First-principles data

When a Sr substitutional on Hf paired with the H interstitial (Sr_Hf–H_i) in HfO4Zr (Pc) (polar orthorhombic phase, Hf and Zr in alternate (001) planes, charge -1, atom: O with 1 H at 0.97 Å, 1 Hf at 2.10 Å, 1 Zr at 2.26 Å and 1 Sr at 2.43 Å, 1.0 Å from the defect) is calculated with HSE06 ΔSCF on r2SCAN geometries (remark: such values missed their lab check), the oxygen 1s core-electron binding energy minus its value at the same site in the defect-free lattice is 1.96 eV and the O 1s core-level binding energy shift relative to the average over O sites in the perfect crystal is 1.72 eV.
We ran r2SCAN ΔSCF on HSE06 geometries on an O atom (bonded to 4 Al at 1.77 to 2.15 Å; 4.8 Å from the defect's centre; 5.0 Å into the amorphous Al2O3 from the interface) at an O vacancy (charge +2; 0.8 Å into the amorphous Al2O3 from the interface) in a stack of Al2O3 on In0.5Ga0.5As(001) with cation termination (remark: atoms' shifts narrowly missed their lab check; one small model of the interface; the alloy is an ordered stand-in; atoms move off their sites) and found that its O 1s BE shift vs. the same atom without the defect is 1.30 eV.
We ran all-electron r2SCAN ΔSCF on r2SCAN+rVV10 geometries on an O atom (bonded to H and S) of gaseous methanesulfonic acid (MeSO3H) (isolated gas-phase molecule) and found that its O 1s BE shift from O with 2 bonded H neighbors in H2O vapor is 0.38 eV.
When a Cl substitutional on O paired with a Sr substitutional on Zr (ClO–SrZr) in baddeleyite (O2Zr) (charge +3, on the O site with 3 Zr at 2.05 to 2.16 Å, atom: O with 1 Cl at 1.71 Å, 2 Zr at 2.17 to 2.39 Å and 1 Sr at 2.36 Å, 1.7 Å from the defect) is calculated with r2SCAN ΔSCF (remark: such values missed their lab check; less sure, as charge may have moved towards the hole), the oxygen 1s core-electron binding energy minus its value at the same site in the defect-free lattice is 2.36 eV, the O 1s core-level binding energy shift relative to the average over O sites in the perfect crystal is 2.14 eV and the final-state relaxation contribution to the O 1s BE shift from the perfect-lattice value at the same site is -0.35 eV.
When an O atom (bonded to 3 Al at 1.76 to 2.08 Å; 4.8 Å from the defect's centre; 3.5 Å into the amorphous Al2O3 from the other interface) at an O vacancy (charge 0; 5.4 Å into the amorphous Al2O3 from the interface) in a stack of Al2O3 (amorphous) on Ga2O3(-201) (β phase) is calculated with r2SCAN ΔSCF on HSE06 geometries (remark: atoms' shifts narrowly missed their lab check; one small model of the interface; the glass has partly ordered; includes this model's interface dipole), the O 1s core-level shift (CLS) relative to the mean line inside the defect-free β-Ga2O3 is -0.15 eV.
When an O atom (neighbours Zn at 1.96 Å (which has 4 O), Ga at 1.97 Å (5 O), Ga at 1.97 Å (5 O); 2.56 Å from the defect) at an O vacancy holding one H (charge +1; as H on metal; the missing O was bonded to 1 In and 2 Zn; nearest metals Zn at 1.9 Å, In at 1.9 Å, Zn at 1.9 Å, Ga at 3.5 Å and Ga at 3.7 Å) in a-InGaZnO (In:Ga:Zn = 1:2:1) is calculated with LAK ΔSCF on r2SCAN geometries (remark: not checked against measurements; a learned potential made the glass; includes a lasting rearrangement of the glass; without the cell's charged background, about 0.2 eV higher per unit of positive charge), the O 1s chemical shift in binding energy, referenced to the average of all O sites in the defect-free film is -0.03 eV.
When an O atom (bonded to 3 Hf at 2.07 to 2.23 Å; 0.0 Å from the defect's centre; 1.6 Å into the amorphous HfO2 from the interface) at an O dangling bond (backed by three Hf) (charge -1; 1.6 Å into the amorphous HfO2 from the interface) in a stack of non-crystalline HfO2 on top of a single WS2 monolayer is calculated with r2SCAN ΔSCF on HSE06+D3(BJ) geometries (remark: atoms' shifts narrowly missed their lab check; one small model of the interface), the ΔEB(O 1s) referenced to the average line position inside the a-HfO2 layer without the defect is -1.22 eV.
When an O atom (bonded to 2 Si at 1.61 to 1.63 Å with an angle of 147°; 3.1 Å from the defect's centre; 1.0 Å into the Si from the interface) at a Si dangling bond (backed by three Si, a model of the Pb1 centre) with B in place of the Si (charge 0; 1.1 Å into the Si from the interface) in a stack of SiO2/Si(001) interface is calculated with PBEsol ΔSCF on HSE06 geometries (remark: atoms' shifts narrowly missed their lab check; one small model of the interface; includes this model's interface dipole), the ΔEB(O 1s) referenced to the average line position inside the a-SiO2 layer without the defect is -1.62 eV, the initial-state part of ΔEB(O 1s) w.r.t. the mean EB of interior sites in amorphous SiO2 with the defect absent is -0.27 eV and the O 1s CLS, screening part (ref. mean line inside defect-free a-SiO2) is -1.35 eV.
When a hydroxyl's O at interstitial H (charge -1; with two electrons trapped on metals) in amorphous Ga-Zn oxide (Ga:Zn = 1:2) is calculated with LAK ΔSCF on r2SCAN geometries (remark: a learned potential made the glass; without the cell's charged background, about 0.2 eV higher per unit of positive charge; some sites may ionize in a larger cell; some sites aren't minima in HSE06; most sites include a lasting rearrangement of the glass; most sites are probably less stable than at charge +1), the O 1s XPS binding-energy shift from the element's mean in the defect-free film (32-site average) is 1.13 eV, the lowest of 32 site-resolved oxygen 1s binding-energy shifts, with the oxygen mean in the defect-free film taken as zero is 0.09 eV, the highest of 32 site-resolved oxygen 1s binding-energy shifts, with the oxygen mean in the defect-free film taken as zero is 2.47 eV, the O 1s core-level shift (CLS) averaged over the 3 sites with 2 Ga as bonded neighbours and referenced to the mean O binding energy in the defect-free film is 1.41 eV, the ΔBE(O 1s) vs. the defect-free film's O mean, avg. of the 5 sites bonded to 1 Ga + 1 Zn is 1.35 eV and the ΔBE(O 1s) vs. the defect-free film's O mean, avg. of the 10 sites bonded to 1 Ga + 2 Zn is 1.32 eV.
We ran r2SCAN ΔSCF on a Re substitutional on In (ReIn) in bixbyite In2O3 (Ia-3) (charge +4, on the In site with 6 O at 2.13 to 2.23 Å, atom: O with 1 Re at 1.83 Å and 3 In at 2.38 to 2.49 Å, 1.8 Å from the defect) (remark: such values missed their lab check) and found that its O 1s core-level shift (CLS) referenced to the ideal bulk crystal is 2.70 eV, its initial-state O 1s binding-energy shift with respect to the pristine crystal is 3.20 eV and its final-state term of the O 1s CLS (referenced to the defect-free bulk) is -0.50 eV.
We ran r2SCAN ΔSCF on r2SCAN+rVV10 geometries on an O atom (in C3CoNO4; bonded to C and Co) of reacted Co(CO)3(NO) (split into C2CoNO3 (on Ir) and CO (on Ir and O)) on Ir(111) surface with a 1/4 ML (2×2) oxygen overlayer in fcc hollow sites (surface concentration Γ = 0.98 nm⁻²) (remark: not checked against measurements; other products may be lower) and found that its BE(O 1s) + Φ(adsorbate-free surface) − BE(O 1s, O bonded to C in Co(CO)3(NO) gas) is -3.63 eV, its O 1s BE shift, initial-state part (adsorbate-free surface WF added, reference: O bonded to C in gas-phase Co(CO)3(NO)) is -0.86 eV and its O 1s BE shift due to final-state effects, referenced to O bound to C in Co(CO)3(NO) vapor (WF of the adsorbate-free surface added to the BE) is -2.77 eV.
We ran HSE06 ΔSCF on r2SCAN geometries on an O atom (neighbours In at 2.06 Å (which has 5 O), In at 2.12 Å (5 O), In at 2.20 Å (6 O); 2.85 Å from the defect) at interstitial H (charge -1; as H on metal; nearest metals In at 2.0 Å, In at 2.1 Å, In at 2.8 Å, In at 3.0 Å and Zn at 3.0 Å) in non-crystalline In-Zn oxide of metal composition In:Zn = 2:1 (remark: not checked against measurements; a learned potential made the glass; usually not the lowest form at this charge; includes a lasting rearrangement of the glass; without the cell's charged background, about 0.2 eV higher per unit of positive charge) and found that its O 1s chemical shift in binding energy, referenced to the average of all O sites in the defect-free film is -0.44 eV.
We ran r2SCAN ΔSCF on a Zr substitutional on Si paired with the K interstitial (Zr_Si–K_i) in alpha-quartz O2Si (P3_221) (charge +1, atom: O with 1 Si at 1.61 Å, 1 Zr at 1.96 Å and 1 K at 2.96 Å, 2.0 Å from the defect) (remark: such values missed their lab check) and found that its O 1s core-level shift (CLS) referenced to the ideal bulk crystal is -0.14 eV, its initial-state O 1s binding-energy shift with respect to the pristine crystal is 0.54 eV and its final-state term of the O 1s CLS (referenced to the defect-free bulk) is -0.68 eV.
When an O atom (neighbours Ga at 1.81 Å (which has 4 O), Zn at 1.95 Å (5 O), Zn at 2.06 Å (4 O); 2.44 Å from the defect) at an O vacancy with one H 2.9 Å away (charge -1; as H on metal; the missing O was bonded to 3 Ga; the metals nearest to the vacant site are Ga at 1.6 Å, Ga at 1.6 Å, Ga at 2.1 Å, Ga at 3.4 Å and Ga at 3.4 Å) in amorphous Ga-Zn oxide (Ga:Zn = 5:1) is calculated with LAK ΔSCF on r2SCAN geometries (remark: not checked against measurements; a learned potential made the glass; metals trap two of the electrons; without the cell's charged background, about 0.2 eV higher per unit of positive charge), the O 1s chemical shift in binding energy, referenced to the average of all O sites in the defect-free film is -0.42 eV.
We ran HSE06 ΔSCF on r2SCAN+rVV10 geometries on a surface O atom (bonded to 3 La, and to Si of the adsorbate; 0.6 Å above the adsorbate-free surface's top heavy atom) beside reacted SiCl4 (split into Cl3Si (on La and O) and Cl (on La)) on clean (0001) surface of hexagonal La2O3 (surface concentration Γ = 0.83 nm⁻²) (remark: its lab check passed, but had no case like this; the substrate's O line converged slowly; other products may be lower; a little less sure, as it converged slowly) and found that its O 1s core-level shift with respect to the substrate line is 2.97 eV.
When an O atom (neighbours Ga at 1.85 Å (which has 4 O), Zn at 1.93 Å (5 O), Zn at 1.93 Å (4 O)) in a-InGaZnO (In:Ga:Zn = 1:1:4) (no defects, quench #5) is calculated with HSE06 ΔSCF on r2SCAN geometries (remark: not checked against measurements; a learned potential made the glass), the O 1s chemical shift in binding energy, referenced to the average of all O sites in the defect-free film is 0.14 eV.
We ran PBEsol ΔSCF on r2SCAN+rVV10 geometries on an O atom (bonded to C, and to Ti of the surface) of intact adsorbed butanal on hydroxylated (001) face of anatase-phase TiO2 bearing 4.7 terminal OH groups per square nanometer (surface concentration Γ = 0.78 nm⁻²) (remark: not checked against measurements; the real surface's full reconstruction is left out; at best metastable, as a reacted form is lower; a bond of the surface opens) and found that its core-level O 1s binding-energy shift (relative to O bonded to C in gaseous butanal) is -1.30 eV.
When an O atom (neighbours Ga at 1.85 Å (which has 3 O), Ga at 1.85 Å (4 O), In at 2.24 Å (6 O); 2.82 Å from the defect) at interstitial H (charge -1; as H on metal; nearest metals Ga at 1.6 Å, In at 2.0 Å, In at 3.1 Å, In at 3.3 Å and In at 3.4 Å) in a-InGaZnO (In:Ga:Zn = 4:1:1) is calculated with LAK ΔSCF on r2SCAN geometries (remark: not checked against measurements; a learned potential made the glass; usually not the lowest form at this charge; includes a lasting rearrangement of the glass; without the cell's charged background, about 0.2 eV higher per unit of positive charge), the O 1s chemical shift in binding energy, referenced to the average of all O sites in the defect-free film is 0.74 eV.
We ran LAK ΔSCF on r2SCAN geometries on an O atom (neighbours In at 2.08 Å (which has 5 O), Ga at 2.11 Å (5 O), In at 2.14 Å (5 O), Zn at 2.14 Å (4 O); 2.79 Å from the defect) at an O vacancy (charge +2; the missing O was bonded to 1 In, 1 Ga and 1 Zn; nearest metals Zn at 2.3 Å, In at 2.4 Å, Ga at 2.6 Å, In at 3.0 Å and In at 3.2 Å) in a-InGaZnO (In:Ga:Zn = 2:3:1) (remark: not checked against measurements; a learned potential made the glass; includes a lasting rearrangement of the glass; without the cell's charged background, about 0.2 eV higher per unit of positive charge) and found that its O 1s chemical shift in binding energy, referenced to the average of all O sites in the defect-free film is -0.04 eV.
We ran LAK ΔSCF on r2SCAN geometries on an O atom (neighbours Zn at 1.98 Å (which has 4 O), Ga at 2.00 Å (5 O), Zn at 2.05 Å (4 O), In at 2.28 Å (6 O)) in a-InGaZnO (In:Ga:Zn = 2:1:3) (no defects, quench #6) (remark: not checked against measurements; a learned potential made the glass) and found that its O 1s chemical shift in binding energy, referenced to the average of all O sites in the defect-free film is 0.41 eV.
When an O atom (bonded to 3 Al at 1.78 to 1.85 Å; 5.7 Å from the defect's centre; 2.4 Å into the amorphous Al2O3 from the interface) at interstitial O (charge -2; 0.3 Å into the amorphous Al2O3 from the interface) in a stack of amorphous Al2O3 on amorphous InGaZn4O7 is calculated with r2SCAN ΔSCF on HSE06 geometries (remark: atoms' shifts narrowly missed their lab check; one small model of the interface; includes a wider rearrangement of the stack; atoms move off their sites), the O 1s BE shift vs. the same atom without the defect is -0.38 eV.
We ran r2SCAN ΔSCF on a Sn substitutional on Hf paired with a Ta substitutional on Hf (SnHf–TaHf) in monoclinic HfO2 (charge -1, atom: O with 1 Ta at 1.90 Å, 1 Hf at 2.14 Å and 1 Sn at 2.32 Å, 1.9 Å from the defect) (remark: such values missed their lab check) and found that its oxygen 1s core-electron binding energy minus its value at the same site in the defect-free lattice is 0.01 eV, its O 1s core-level binding energy shift relative to the average over O sites in the perfect crystal is -0.24 eV, its initial-state term of ΔEB(O 1s) (defective minus perfect crystal, same site) is 0.36 eV and its final-state relaxation contribution to the O 1s BE shift from the perfect-lattice value at the same site is -0.35 eV.
We ran HSE06 ΔSCF on r2SCAN geometries on an O atom (neighbours Ga at 1.94 Å (which has 4 O), In at 2.22 Å (5 O), In at 2.22 Å (5 O), In at 2.30 Å (6 O); 1.67 Å from the defect) at an O vacancy (charge +2; the missing O was bonded to 2 In, 1 Ga and 1 Zn; nearest metals In at 2.0 Å, Ga at 2.1 Å, In at 2.6 Å, Zn at 2.8 Å and Zn at 3.2 Å) in a-InGaZnO (In:Ga:Zn = 3:1:2) (remark: not checked against measurements; a learned potential made the glass; includes a lasting rearrangement of the glass; without the cell's charged background, about 0.2 eV higher per unit of positive charge) and found that its O 1s chemical shift in binding energy, referenced to the average of all O sites in the defect-free film is 0.81 eV.
When the O atom (of those within 4 Å) whose 1s level changes most at an O vacancy holding one H (charge +1) in amorphous In-Zn oxide (In:Zn = 1:2) is calculated with r2SCAN ΔSCF (remark: not checked against measurements; a learned potential made the glass; without the cell's charged background, about 0.2 eV higher per unit of positive charge; some sites include a lasting rearrangement of the glass), the O 1s XPS binding-energy shift from the element's mean in the defect-free film (21-site average) is 0.06 eV, the lowest of 21 site-resolved oxygen 1s binding-energy shifts, with the oxygen mean in the defect-free film taken as zero is -0.88 eV, the highest of 21 site-resolved oxygen 1s binding-energy shifts, with the oxygen mean in the defect-free film taken as zero is 0.40 eV, the ΔBE(O 1s) vs. the defect-free film's O mean, avg. of the 4 sites bonded to 2 In + 1 Zn is -0.16 eV, the ΔBE(O 1s) vs. the defect-free film's O mean, avg. of the 7 sites bonded to 2 In + 2 Zn is 0.08 eV and the ΔBE(O 1s) vs. the defect-free film's O mean, avg. of the 5 sites bonded to 1 In + 3 Zn is 0.23 eV.
We ran HSE06 ΔSCF on r2SCAN geometries on an O atom (neighbours Zn at 1.91 Å (which has 4 O), Zn at 1.96 Å (3 O), Zn at 2.03 Å (4 O), In at 2.16 Å (5 O); 2.51 Å from the defect) at an O vacancy (charge 0; the missing O was bonded to 1 In and 3 Zn; nearest metals Zn at 1.7 Å, Zn at 1.7 Å, Zn at 1.7 Å, In at 2.5 Å and In at 3.4 Å) in amorphous In-Zn oxide (In:Zn = 1:5) (remark: not checked against measurements; a learned potential made the glass) and found that its O 1s chemical shift in binding energy, referenced to the average of all O sites in the defect-free film is -0.07 eV.
When an Al substitutional on Y paired with a Ca substitutional on Y (AlY–CaY) in cubic O3Y2 (charge -1, on the Y site with 6 O at 2.25 to 2.33 Å, atom: O with 1 Al at 1.85 Å, 2 Y at 2.38 to 2.40 Å and 1 Ca at 2.57 Å, 1.8 Å from the defect) is calculated with PBEsol ΔSCF on r2SCAN geometries (remark: such values missed their lab check), the O 1s core-level shift (CLS) referenced to the ideal bulk crystal is -0.31 eV.
We ran HSE06 ΔSCF on r2SCAN geometries on an O atom (neighbours Ga at 1.93 Å (which has 3 O), Zn at 2.06 Å (5 O), In at 2.11 Å (6 O), In at 2.30 Å (6 O); 3.07 Å from the defect) at an O vacancy (charge 0; the missing O was bonded to 1 In, 1 Ga and 1 Zn; nearest metals Ga at 1.7 Å, Zn at 1.9 Å, In at 2.4 Å, Zn at 3.0 Å and Zn at 3.5 Å) in a-InGaZnO (In:Ga:Zn = 4:2:3) (remark: not checked against measurements; a learned potential made the glass) and found that its O 1s chemical shift in binding energy, referenced to the average of all O sites in the defect-free film is -0.33 eV.
When an O atom (bonded to 3 Al at 1.76 to 1.89 Å; 2.3 Å from the defect's centre; 1.9 Å into the amorphous Al2O3 from the interface) at an O vacancy (charge 0; 0.1 Å into the amorphous Al2O3 from the interface) in a stack of amorphous Al2O3 with an amorphous HfO2 overlayer is calculated with PBEsol ΔSCF on HSE06 geometries (remark: atoms' shifts narrowly missed their lab check; one small model of the interface; a lower structure may be missing), the O 1s BE shift vs. the same atom without the defect is -0.36 eV, the O 1s chemical shift due to initial-state effects, relative to the same atom in the defect-free system is -0.02 eV and the screening part of the defect-induced O 1s core-level shift (same atom, with vs. without the defect) is -0.34 eV.
When the O atom (of those within 4 Å) whose 1s level changes most at an O vacancy (charge 0) in non-crystalline In-Ga oxide of metal composition In:Ga = 1:1 is calculated with r2SCAN ΔSCF (remark: not checked against measurements; a learned potential made the glass; some sites may ionize in a larger cell; some sites aren't minima in HSE06; some sites include a lasting rearrangement of the glass), the ΔBE(O 1s) vs. the defect-free film's O mean, avg. of the 3 sites bonded to 2 In + 2 Ga is 0.11 eV, the O 1s core-level shift (CLS) averaged over the 3 sites with 3 In as bonded neighbours and referenced to the mean O binding energy in the defect-free film is -0.51 eV, the ΔBE(O 1s) vs. the defect-free film's O mean, avg. of the 3 sites bonded to 3 In + 1 Ga is -0.04 eV and the ΔBE(O 1s) vs. the defect-free film's O mean, avg. of the 5 sites bonded to 1 In + 2 Ga is -0.18 eV.
We ran PBEsol ΔSCF on HSE06+D3(BJ) geometries on an O atom (bonded to 1 H at 0.98 Å and 2 Al at 1.78 to 1.94 Å; bonded to the added H; 1.1 Å into the amorphous Al2O3 from the interface) at a regular Sn-Al bond with added H (charge +1; 0.3 Å into the SnO from the interface) in a stack of a-Al2O3 on SnO(001) (remark: atoms' shifts narrowly missed their lab check; one small model of the interface; the passivant doesn't stay bonded at the defect; the named bond stays whole, and another breaks; includes this model's interface dipole) and found that its O 1s core-level shift relative to the mean binding energy inside defect-free SnO is 3.37 eV, its initial-state component of the O 1s binding-energy shift, referenced to the average peak position inside the pristine SnO is 1.72 eV and its core-hole screening term in the oxygen 1s photoemission shift from the mean line inside the SnO before the defect is introduced is 1.65 eV.
We ran r2SCAN ΔSCF on an O atom (neighbours Ga at 1.87 Å (which has 4 O), In at 2.06 Å (7 O), In at 2.18 Å (6 O); 3.84 Å from the defect) at an O vacancy (charge 0; the missing O was bonded to 1 In and 2 Ga; nearest metals Ga at 1.5 Å, In at 1.5 Å, Ga at 2.5 Å, Ga at 3.3 Å and In at 3.4 Å) in amorphous In-Ga oxide (In:Ga = 1:2) (remark: not checked against measurements; a learned potential made the glass) and found that its O 1s chemical shift in binding energy, referenced to the average of all O sites in the defect-free film is 0.06 eV.
When an O atom (bonded to 1 C at 1.52 Å and 2 Si at 1.83 to 1.91 Å; 4.5 Å from the defect's centre; 1.0 Å into the amorphous SiO2 from the interface) at an O vacancy (charge +2; 0.3 Å into the amorphous SiO2 from the interface) in a stack of SiO2/4H-SiC(1-100) interface is calculated with r2SCAN ΔSCF on HSE06 geometries (remark: atoms' shifts narrowly missed their lab check; one small model of the interface), the O 1s BE shift vs. the same atom without the defect is 2.57 eV.